First-principles data

trigonal ScU<sub>3</sub>Re<sub>8</sub> (space group No. 156) / MACE-MPA-0 (machine-learned potential) (remark: doubtful: the cell and its end members may not have kept one structure) / energy of mixing from URe2 and ScRe2 in the P63/mmc structure: 42.81 meV/atom